Within r2SCAN, strontium nickel platinum silicide (SrNiPtSi<sub>2</sub>) (I-4m2) is found to have a C<sub>abs</sub>/V of a small sphere in water (400–700 nm) of 24 μm²/μm³ and a C<sub>abs</sub>/V of a small sphere in water (700–1350 nm) of 8.0 μm²/μm³.

C1 N2 S2 Y6 (C2/m) was studied in r2SCAN (remark: metallic, and in good metals electrons carry most of the heat), where its ratio of bulk to shear moduli (K/G) equals 1.48, its longitudinal sound velocity equals 6.30 km/s, its transverse elastic wave velocity v<sub>t</sub> equals 3.75 km/s, its average elastic wave velocity v<sub>m</sub> equals 4.15 km/s, its Θ<sub>D</sub> equals 463 K and its minimum lattice thermal conductivity κ<sub>min</sub> equals 1.1 W/m-K.

Within r2SCAN+U, α-Mn<sub>2</sub>GeO<sub>4</sub> is found to have an electron effective mass along the c axis of 0.35 m_e, an electron m* (∥ b) of 0.39 m_e and an electron mass parallel to the a-axis of 0.40 m_e.

Pd<sub>7</sub>InBi<sub>2</sub> intermetallic (I4/mmm) was studied in r2SCAN, where its electronic density of states at the Fermi level N(E<sub>F</sub>) equals 0.27 per eV per atom.